HSE06+D3 run on C₂₈H₁₂F₄N₄O₂S₂ [P1̄, #2], under 1 GPa (remark: doubtful) finished: electron effective mass m* = 1.83 m_e
HISS run on In₂TlCsICl₃ [P1, #1], P1-type order, 45% pairs of dissimilar atoms finished: electron effective mass m* = 0.89 m_e
rev-vdW-DF2 run on C₆H₈O₄ [P1, #1], under 4 GPa (remark: doubtful) finished: electron effective mass m* = 2.45 m_e
MVS run on Sr₄SeTe₃ [Cmmm, #65], uniaxial strain ∥ [100]: +2.4% (remark: doubtful) finished: electron effective mass m* = 0.37 m_e